Computed values

r2SCAN meta-GGA gives Si substituting for Ni at the (110) twin boundary in MnP-type NiSi (most stable site, one antisite atom per 0.68 nm²) a shortest Si-Ni bond length at the antisite atom of 2.41 Å, a shortest Si-Si bond length at the antisite atom of 2.43 Å, a Si antisite Bader charge of 0.04 e and a volume of the Voronoi cell centred on the Si antisite atom of 12.5 Å3.